First-principles data

1. magnesium vanadium oxide (Mg3V2O8) [Cmce, orthorhombic], Ti_V, 1 in 4: r²SCAN net spin magnetisation per cell 1 Bohr magnetons, maximum atom-resolved spin moment 0.314 Bohr magnetons
2. niobium oxide (Nb2O5) [P-1, triclinic], Sn_Nb, 1 in 8: SOGGA11 net spin magnetisation per cell 1 Bohr magnetons, maximum atom-resolved spin moment 0.642 Bohr magnetons
3. LiScC2O6 [R-3], B substituting for C, 1 in 8: r²SCAN net spin magnetisation per cell 1 Bohr magnetons, maximum atom-resolved spin moment 0.203 Bohr magnetons
4. Cd7S2Se3Te2 [Cm, monoclinic], As_Te (site 2 of 2), 1 in 6: mBEEF (remark: doubtful: the moment doesn't fit the electron count, so bands are partly filled on this k-mesh) net spin magnetisation per cell 0.764 Bohr magnetons, maximum atom-resolved spin moment 0.154 Bohr magnetons
5. gamma-GaSe, Cr_Se (site 1 of 2), 1 in 14: rVV10 net spin magnetisation per cell 4 Bohr magnetons, maximum atom-resolved spin moment 3.696 Bohr magnetons
6. CdSiP2 [I-42d], Bi substituting for Cd, 1 in 10: PBEsol+D3(BJ) (remark: doubtful: the moment doesn't fit the electron count, so bands are partly filled on this k-mesh) net spin magnetisation per cell 0.866 Bohr magnetons, maximum atom-resolved spin moment 0.202 Bohr magnetons
7. Ti4Pt4Ge3Si [R3m, rhombohedral], Ag_Pt (site 4 of 4), 1 in 12: r²SCAN net spin magnetisation per cell 1 Bohr magnetons, maximum atom-resolved spin moment 0.174 Bohr magnetons
8. 3R-CuInO2, W_Cu, 1 in 7: r²SCAN (remark: doubtful: the moment doesn't fit the electron count, so bands are partly filled on this k-mesh) net spin magnetisation per cell 1.104 Bohr magnetons, maximum atom-resolved spin moment 0.367 Bohr magnetons
9. Ga3Al3PAs5 [Pmm2, orthorhombic], neutral Ga_As (next to 4 Al), 24-atom cell: PBEsol (remark: doubtful: the moment doesn't fit the electron count, so bands are partly filled on this k-mesh) net spin magnetisation per cell 0.698 Bohr magnetons, maximum atom-resolved spin moment 0.108 Bohr magnetons
10. In6N4PAs [P3m1, trigonal], C_N (site 3 of 4), 1 in 12: mBEEF (remark: doubtful) net spin magnetisation per cell 0.125 Bohr magnetons, maximum atom-resolved spin moment 0.046 Bohr magnetons
11. Na5CuO2Te [P4/mmm, tetragonal], I_Te, 1 in 4: PBEsol net spin magnetisation per cell 0.926 Bohr magnetons, maximum atom-resolved spin moment 0.024 Bohr magnetons
12. Na2Te3Mo3O16 [C2, monoclinic], neutral V_O (site 6 of 8), 24-atom cell: PBEsol (remark: doubtful: the run may have ended in a false, metastable or unconverged electronic or spin state) net spin magnetisation per cell 2 Bohr magnetons
13. 3R-AgInO2, Sb_Ag, 1 in 7: PBEsol+D3(BJ)+SOC (remark: doubtful: the moment doesn't fit the electron count, so bands are partly filled on this k-mesh) net spin magnetisation per cell 1.459 Bohr magnetons, maximum atom-resolved spin moment 0.318 Bohr magnetons, largest orbital moment magnitude on any atom 0.030 Bohr magnetons
14. scandium iron tin oxide (ScFe2SnO6) [R3, rhombohedral], neutral Sc_i, 40-atom cell: HSE06 net spin magnetisation per cell 1 Bohr magnetons
15. yttrium iridium oxide (Y6IrO12) [R-3, rhombohedral], Dy_Y, 1 in 12: r²SCAN net spin magnetisation per cell 11 Bohr magnetons, maximum atom-resolved spin moment 5.019 Bohr magnetons
16. zinc molybdenum oxide (ZnMoO4) [P2/c, monoclinic], Au_Mo, 1 in 4: r²SCAN net spin magnetisation per cell 1 Bohr magnetons, maximum atom-resolved spin moment 0.341 Bohr magnetons